First-principles data

At the ωB97X-D3(BJ) level, gaseous TaCl4(NEt2)⁺ (doublet, cation of: tetrachloro(diethylamido)tantalum) (remark: the ion is at best metastable) shows a Hirshfeld charge on the Ta atom of 0.66 e, a least positive Hirshfeld charge on one Cl atom of -0.07 e, a most positive Hirshfeld charge on one Cl atom of 0.00 e, a Hirshfeld charge on the diethylamido ligand of 0.48 e, a Hirshfeld spin population on the Ta atom of -0.01 and a lowest Hirshfeld spin population on one Cl atom of 0.00.

According to ωB97X-D3(BJ), gaseous TaH (name: tantalum monohydride) (remark: a ground state's spin is unsure) has a Hirshfeld charge on the Ta atom of 0.15 e, a Hirshfeld charge on the H atom of -0.15 e, a Hirshfeld spin population on the Ta atom of 1.99 and a Hirshfeld spin population on the H atom of 0.01.

According to ωB97X-D3(BJ), gaseous Ta(OH)2⁺ (triplet, cation of: dihydroxotantalum) (remark: a ground state's spin is unsure) has a Hirshfeld charge on the Ta atom of 1.04 e, a Hirshfeld charge on each hydroxo ligand of -0.02 e, a Hirshfeld spin population on the Ta atom of 1.94 and a Hirshfeld spin population on each hydroxo ligand of 0.03.

At the ωB97X-D3(BJ) level, gaseous TaOBr⁻ (doublet, anion of: bromooxotantalum) shows a Hirshfeld charge on the Ta atom of -0.13 e, a Hirshfeld charge on the O atom of -0.49 e, a Hirshfeld charge on the Br atom of -0.38 e, a Hirshfeld spin population on the Ta atom of 0.99, a Hirshfeld spin population on the O atom of -0.02 and a Hirshfeld spin population on the Br atom of 0.03.

At the ωB97X-D3(BJ) level, gaseous TaF2Cl2 (name: dichlorodifluorotantalum) shows a Hirshfeld charge on the Ta atom of 0.72 e, a Hirshfeld charge on each F atom of -0.21 e, a Hirshfeld charge on each Cl atom of -0.15 e, a Hirshfeld spin population on the Ta atom of 0.82, a Hirshfeld spin population on each F atom of 0.03 and a Hirshfeld spin population on each Cl atom of 0.06.

At the ωB97X-D3(BJ) level, gaseous TaCl2(OEt)⁺ (doublet, cation of: dichloro(ethoxo)tantalum) shows a Hirshfeld charge on the Ta atom of 0.88 e, a Hirshfeld charge on each Cl atom of 0.00 e, a Hirshfeld charge on the ethoxo ligand of 0.13 e, a Hirshfeld spin population on the Ta atom of 0.98, a Hirshfeld spin population on each Cl atom of 0.01 and a Hirshfeld spin population on the ethoxo ligand of 0.00.

According to ωB97X-D3(BJ), gaseous Ta(OEt)4⁻ (singlet, anion of: tetraethoxotantalum) has a Hirshfeld charge on the Ta atom of 0.32 e and a Hirshfeld charge on each ethoxo ligand of -0.33 e.

At the ωB97X-D3(BJ) level, gaseous TaCl5(NMe3)⁻ (doublet, anion of: pentachloro(trimethylamine)tantalum) shows a Hirshfeld charge on the Ta atom of 0.41 e, a least positive Hirshfeld charge on one Cl atom of -0.31 e, a most positive Hirshfeld charge on one Cl atom of -0.24 e, a Hirshfeld charge on the trimethylamine ligand of 0.01 e, a Hirshfeld spin population on the Ta atom of 0.78 and a lowest Hirshfeld spin population on one Cl atom of 0.00.